Calculated properties

Compound  Symmetry  Method  Mean Bader charge (Ni) [e]  Mean Bader charge (Pd) [e]  Mean Bader charge (Pt) [e]
NiPd2Pt6  C2/m  r2SCAN  0.59  0.11  -0.13